DFT results

r2SCAN, from the Fermi surface gives Nb1 O6 Ti2 (P4$_2$/mnm, tetragonal) an average plasma frequency of 2.62 eV.
HSE06, with r2SCAN's spin-orbit correction gives La1 O6 Sb1 Sr2 (P2$_1$/c, monoclinic) a theoretical photodiode band gap of 5.59 eV.
r2SCAN's bands fitted to HSE06's (with spin-orbit coupling) predicts that ordered Mg$_{0.8}$Cd$_{0.2}$Se (P3m1, trigonal) has an energy gap E$_g$ of the band structure used, at the HSE06+SOC level of 2.49 eV.
r2SCAN+U gives Cr1 O3 Rb2 (P2$_1$/m, monoclinic) a compression modulus of 36 GPa.